Simulation summary

| Formula | Symmetry | Case | Theory | Density of states within about 0.2 eV of the Fermi level [states/eV per atom] |
|---|---|---|---|---|
| WCuAl4 | Cmme | (110) surface, 4.5 Å film | r²SCAN+SOC | 0.533 |
| alpha-Al | - | (110) surface, 5.6 Å film | PBEsol | 0.440 |
| ZrTiGeSi3 | C2 | (100) surface, 8.7 Å film | PBE | 0.473 |
| CoPtGeSi | P21 | (001) surface, 5.5 Å film | PBE | 0.586 |